{"compound": "SnInZn2Pd4", "space_group": "P4/mmm, tetragonal", "method": "PET-OMAD-S (machine-learned potential)", "remark": "without LO-TO splitting", "ω_max(Γ) [cm^-1]": 192}